First-principles data

FeRu5Ga4 [P4/mmm] by r²SCAN => shear modulus μ 107 GPa, modulus of elasticity in tension 277 GPa, Poisson ratio 0.30, calculated density 10.4 g/cm^3, modulus of hydrostatic compression 229 GPa, universal elastic anisotropy (A_U) 0.36
NaAu₃ZrSe₄ [P4̄3m] by r2SCAN+rVV10 => calculated direct gap E_g,dir with spin-orbit coupling included 0.29 eV
C₁₀H₁₀F₂S₂ [P1̄] by r2SCAN+rVV10 => effective hole mass parallel to a 4.0 m0
NaCaIrH6 [F-43m] by HSE => calculated bandgap energy 4.82 eV
EuIr₄In₂Ge₄ [I4̄2m] by HSE => calculated direct band gap 0.81 eV
BiReO₄ [Cmcm] by r²SCAN => density of states at the Fermi energy 0.17 per eV per atom
Ti₂Ru₃Sn [P4/mmm] by r²SCAN => bare intraband plasma frequency ħω_p 2.48 eV, smallest principal value of unscreened ħω_p 0.90 eV, lowest plasmon frequency 14.76 eV, fraction of incident sunlight absorbed by an opaque specimen 45 %, visible light transmittance of a 10 nm film 14 %, spectral extent of optical hyperbolicity 0.00 eV
GdSiBO5 [P31] by r2SCAN shifted to the HSE06 gap => photon energy at which the direct absorption coefficient reaches 1 μm⁻¹ 7.39 eV, calculated onset energy in excess of the band gap E_g 0.29 eV, photon energy at which the direct absorption coefficient reaches 10 μm⁻¹ 9.34 eV, optical absorption coefficient for vertical transitions at a wavelength of 589 nm 0.00 per μm, theoretical maximum power conversion efficiency of a 0.5 μm thick solar cell from direct absorption 0.0 %